formula	symmetry	case	method	result	experiment
monoclinic Ru3Sr2O8	C2/m, #12	neutral ruthenium vacancy defect (site 1 of 2), calculated in a cell of 26 atoms	DFT (r2SCAN)	average outward relaxation of the first-neighbor shell around the defect 0.281 Å; largest host-atom relaxation distance 0.507 Å	-
rhombohedral SnZnO3	R3m, #160	sheet, layer count 1	HSE06+D3(BJ)	calculated VBM–CBM gap 0.30 eV	SnZnO3 (phase not stated): band gap = 3.5 eV (1e+20 carriers per cm³)
Ta4WMo3	Pmmm	neutral Mo vacancy (site 1 of 2), 32-atom cell	HSE03	near-Fermi-level density of states (DOS, window half-width ≈ 0.4 eV) 0.744 states/eV per atom	-
rhombohedral MnNaCl3(10-11) surface	R-3, #148	thickness t = 10.8 Å	DFT (PBEsol)	electron affinity (EA) 3.37 eV	-